| Formula | Case | Method | Remark | Result |
|---|---|---|---|---|
| F-covered Mo(100) at a coverage of 15.2 F atoms/nm², starting from the clean surface | 0.79 nm² cell | r²SCAN+rVV10 | r2SCAN+rVV10's magnetism here may be an artefact | mean net atomic charge (Bader) of added F with 2 Mo neighbours -0.66 e; mean bonded F-Mo interatomic distance, added F attached to 2 Mo 2.073 Å |
| zinc-blende Si0.5Ge0.5 | Ta substituting for Si (TaSi), an ordered alloy, in its lowest form at each charge | DFT-r2SCAN | not checked against measurements | Ω_rel for q = -1 with EF at the valence-band maximum 10.8 Å^3; trace of the relaxation volume tensor for q = -1, EF at the CBM 13.6 Å^3; rate of change of the formation energy with equibiaxial tensile strain in (001), charge -1, Fermi level at the top of the valence band -74 meV/%; dE_f/dε (uniaxial stress ∥ [110], tensile ε > 0, q = -1, EF = E_VBM) -36 meV/% |